| Crystal | Space group | System | Functional | Strain normal to the (001) plane [%] |
|---|---|---|---|---|
| Y2PtZn | No. 123 | +1% equibiaxial strain in (001) | DFT (PBE) | -0.960 |
| ordered Zr0.4Ti0.6N | No. 139 | +0.75% equibiaxial strain in (001) | DFT (PBEsol) | -0.335 |
| CuSn5O6 | No. 99 | -1.2% equibiaxial strain in (001) | rev-vdW-DF2 | 1.119 |
| ordered CsCl0.5Br0.5 | No. 99 | -0.5% equibiaxial strain in (001) | DFT (PBE) | 0.187 |
| Ag6InSn | No. 123 | +3% equibiaxial strain in (001) | DFT-LDA | -4.769 |
| Ca3Hf3Cd2C2 | P-4m2 | -3% biaxial strain in the (001) plane | r2SCAN meta-GGA | 2.692 |
| HfZrGe2O8 | No. 82 | -1% equibiaxial strain in (001) | r2SCAN meta-GGA | 0.879 |
| Ba2SnTiO6 | No. 123 | -1% equibiaxial strain in (001) | DFT (PBE) | 0.703 |
| In4PAsSb2 | No. 82 | +1.5% equibiaxial strain in (001) | DFT-LDA | -1.720 |
| Ba2SrSn3O9 | P4/mmm | +1.5% biaxial strain in the (001) plane | DFT (PBEsol) | -0.816 |
| Pb3ZrTi2O9 | No. 99 | -0.75% equibiaxial strain in (001) | DFT (PBE) | 2.094 |
| LaSi2NbO8 | I-4m2 | +2.25% biaxial strain in the (001) plane | DFT (PBE) | -1.137 |